[RPBE ΔSCF on r2SCAN+rVV10 geometries] bare Ta(110) surface, surface Ta atom (bonded to 10 Ta, and to Ga of the adsorbate; level with the adsorbate-free surface's top heavy atom; one of 2 alike) beside reacted GaMe3 (split into CH3Ga (on Ta) and 2 × CH3 (on Ta)), at a coverage of 0.81/nm² (remark: its lab check passed, but had no case like this; other products may be lower): E_B(Ta 4f7/2) (E_F = 0, calibrated to one experimental line) = 21.74 eV, Ta 4f7/2 CLS relative to the substrate component = 0.17 eV
[PBEsol ΔSCF on r2SCAN+rVV10 geometries] bare cubic TaN(100), distorted, surface Ta atom (bonded to 4 N, and to Cl of the adsorbate; 0.1 Å above the adsorbate-free surface's top heavy atom) beside reacted SiCl2 (split into ClSi (on N and Ta) and Cl (on Ta)), coverage 0.65 per nm² (remark: its lab check passed, but had no case like this; the thin slab distorts; the surface is metastable, as it has a lower form; includes a rearrangement of the slab; the slab is probably too thin, so it may be 0.4 eV off; its calibration, in a metal, may not carry over; other products may be lower): E_B(Ta 4f7/2) (E_F = 0, calibrated to one experimental line) = 23.84 eV